Simulation summary

freestanding rutile-type TiO₂ (P42/mnm) nanosheet with (001) faces and a thickness of 10 cation layers, 2×2 slab, coverage of 8 H₂O per 84 Å² on each face; one-shot HSE06 on r2SCAN+rVV10 orbitals and geometries (remark: not checked against measurements; these methods wrongly put other TiO2 phases below rutile); energy relative to the bulk rutile (P42/mnm) phase and free H2O at 0 K -37.1 meV per cation
a free-standing (110) film of 4 cation layers cut from rutile (P42/mnm) GeO2, 2×1 cell, with 1 H2O taken up on each face per 36 Å² cell; r2SCAN+rVV10 (remark: not checked against measurements); energy relative to the bulk rutile (P42/mnm) phase and free H2O at 0 K 199.4 meV per cation